BSiPN4 (R3) / N12 / electron band mass 1.64 m₀